LiBaCl3 in I4/mcm by r2SCAN → total magnetic moment per atom 0.00 Bohr magnetons per atom
Tl₃FeI₂F₄ in No. 123 by r2SCAN → mean atomic volume 23.7 Å^3/atom
CaIrAs in No. 198, temperature: 300, grain: 50 by Boltzmann equation in PET-MAD, on a structure that the potential relaxed and DFT didn't → Tr(κ_L)/3 at 300 K (BTE, ML interatomic potential) 1.15 W m-1 K-1, highest principal lattice thermal conductivity at 300 K from the Peierls–Boltzmann equation with a machine-learned force field 1.15 W m-1 K-1, LTC in the most thermally resistive direction at 300 K from the phonon Boltzmann equation with MLIP force constants 1.15 W m-1 K-1, MLIP-based Boltzmann-transport lattice thermal conductivity anisotropy (highest/lowest direction) at 300 K 1.00, Tr(κ_L)/3 of the isotope-pure crystal at 300 K from the phonon Boltzmann equation with an ML interatomic potential 1.15 W m-1 K-1, mean relative phonon linewidth at 300 K (BTE, machine-learning potential) 2.7 %
RuPtIn₂Sn₂ in No. 166 by r2SCAN → enthalpy of formation -0.31 eV/atom
Ga2AlSb3 in Imm2 by r2SCAN → enthalpy of formation -0.24 eV/atom
Nb₄CuSn₂B in No. 140 by r2SCAN → calculated VBM–CBM gap 0.00 eV
BiOI (bismuthyl iodide) in No. 62 by r²SCAN, of the electrons alone → birefringence 0.184, index of refraction 2.652
CsSnBr₃ (cesium tin tribromide) in No. 36 by r²SCAN+rVV10 → enthalpy of formation -1.34 eV/atom
Ca3SbF4 in P4/mmm by r²SCAN+rVV10 → total magnetic moment per atom 0.00 Bohr magnetons per atom
Ba₂Nb₅O₉ in No. 123 by r²SCAN with the coupling to phonons → electronic heat capacity coefficient γ_el (r2SCAN functional) 6.64 mJ/(mol K²)
LaAsTe in P21/m by r²SCAN+D4 → enthalpy of formation -1.48 eV/atom
Li₂CrO₃ in No. 12 by derived from harmonic phonons (r²SCAN+U, with PBEsol+U's Born charges) → C_V/V (r2SCAN+U, harmonic, T = 298 K) 3.61 MJ/(m³·K)